{"compound": "barium hafnium zirconium phosphide Ba3Hf2ZrP6", "space_group": "C2/m, #12", "method": "r²SCAN", "formation enthalpy [eV/atom]": -1.34}
{"compound": "cadmium mercury zinc selenide Cd2Hg2ZnSe5", "space_group": "I-4m2, #119", "method": "vdW-DF-cx", "formation enthalpy [eV/atom]": -0.43}
{"compound": "CsFe2SbP", "space_group": "Cmcm, #63", "method": "AM05", "remark": "doubtful: it includes the strain energy of another functional's geometry", "formation enthalpy [eV/atom]": -0.22}
{"compound": "Mg2Pt5AsP", "space_group": "P4mm, #99", "method": "GGA-PBEsol", "formation enthalpy [eV/atom]": -0.58}
{"compound": "Mn2Se3", "space_group": "R-3", "method": "r²SCAN", "remark": "doubtful: it includes the strain energy of another functional's geometry", "formation enthalpy [eV/atom]": -0.63}
{"compound": "Rb2WClI3Br2", "space_group": "Cm", "method": "HSE", "remark": "doubtful: it includes the strain energy of another functional's geometry", "formation enthalpy [eV/atom]": -1.02}
{"compound": "BaAg2SiSe4", "space_group": "I-42m, #121", "method": "r²SCAN", "formation enthalpy [eV/atom]": -0.93}
{"compound": "BaScCuSe3", "space_group": "Cmcm", "method": "GGA-PBEsol", "formation enthalpy [eV/atom]": -1.53}
{"compound": "Mo2ReS5Te", "space_group": "Cm, #8", "method": "rVV10", "formation enthalpy [eV/atom]": -0.65}
{"compound": "LaY2Ag6Al6 intermetallic", "space_group": "Fmmm, #69", "method": "r²SCAN", "formation enthalpy [eV/atom]": -0.33}
{"compound": "Mg3LaY2Ag3", "space_group": "Amm2", "method": "r²SCAN", "formation enthalpy [eV/atom]": -0.29}
{"compound": "Al2SiSe", "space_group": "I-42d", "method": "GGA-PBEsol", "formation enthalpy [eV/atom]": -0.26}
{"compound": "Mo6Cr7", "space_group": "R-3m", "method": "mBEEF", "remark": "doubtful: it includes the strain energy of another functional's geometry", "formation enthalpy [eV/atom]": 0.29}
{"compound": "Sc5Pd4Zn", "space_group": "P4/mmm", "method": "BEEF-vdW", "remark": "doubtful: it includes the strain energy of another functional's geometry", "formation enthalpy [eV/atom]": -0.76}
{"compound": "TiNiCuAl intermetallic", "space_group": "F-43m, #216", "method": "GGA-PBEsol", "formation enthalpy [eV/atom]": -0.50}
{"compound": "hexagonal perovskite Ba5Ta4O15", "method": "r²SCAN+rVV10", "remark": "doubtful: it includes the strain energy of another functional's geometry", "formation enthalpy [eV/atom]": -3.41}
{"compound": "barium calcium magnesium germanide Ba4Ca3MgGe4", "space_group": "Pm, #6", "method": "HSE", "formation enthalpy [eV/atom]": -0.62}
{"compound": "tantalum hafnium vanadium carbide Ta4HfV3C6", "space_group": "P1, #1", "method": "SevenNet-l3i5 (machine-learned potential)", "formation enthalpy [eV/atom]": -0.59}
{"compound": "bixbyite In2O3", "space_group": "Ia-3", "observed": "formation enthalpy = -923 kJ/mol", "method": "GGA-PBEsol", "formation enthalpy [eV/atom]": -1.65}
{"compound": "titanium tantalum vanadium nitride Ti4TaV3N4", "space_group": "I4mm, #107", "method": "SevenNet-0 (machine-learned potential)", "formation enthalpy [eV/atom]": -1.16}
{"compound": "Mg2La8In intermetallic", "space_group": "C2/m, #12", "method": "GGA-PBEsol", "formation enthalpy [eV/atom]": -0.11}
{"compound": "ZrO2", "space_group": "Pca21", "observed": "ZrO2 (α, monoclinic, P21/c): formation enthalpy = -263.04 kcal/mol (single crystal, 298.15 K)", "method": "SevenNet-0 (machine-learned potential)", "formation enthalpy [eV/atom]": -3.35}
{"compound": "Nb2CuAl3 intermetallic", "space_group": "P63/mmc, #194", "method": "optB88-vdW", "formation enthalpy [eV/atom]": -0.39}
{"compound": "Sc4PdZnGa2 intermetallic", "space_group": "R-3m, #166", "method": "SevenNet-0 (machine-learned potential)", "formation enthalpy [eV/atom]": -0.66}